DFT results

- tetragonal strontium gold copper germanide SrAuCuGe2 (I-4m2), (100)-oriented surface, d_slab = 4.3 Å: DFT-PBEsol density of states within about 0.2 eV of the Fermi level 0.580 states/eV per atom
- tetragonal Ti4MoIr5 intermetallic (P4/mmm), (110)-oriented surface, d_slab = 4.0 Å: DFT-PBEsol surface energy 2.5 J/m2
- monoclinic Y3Zn9Al2 intermetallic (C2/m), lead dopant on an aluminum site, substituted fraction x = 1/4: DFT-HSE06 (remark: doubtful: it includes the strain energy of another functional's geometry) substitution energy 0.5 eV
- WMoS2Se2, Cl substituting for S (next to 2 Mo and 1 W) in a sheet, 1 in 12: vdW-DF-cx (remark: doubtful: it includes the strain energy of another functional's geometry) substitution energy 1.3 eV